First-principles data

Within r2SCAN meta-GGA, monoclinic (P21/c) ZrO2 with Al on 6.25% and Ce on 3.12% of cation sites and compensating vacancies on 1.56% of O sites (stress-free, one quasi-random Zr29Al2CeO63 cell) (remark: not checked against measurements) is found to have a shortest pseudocubic lattice parameter of 5.151 Å, a b_pc (a_pc ≤ b_pc ≤ c_pc) of 5.201 Å and a longest pseudocubic lattice constant of 5.314 Å.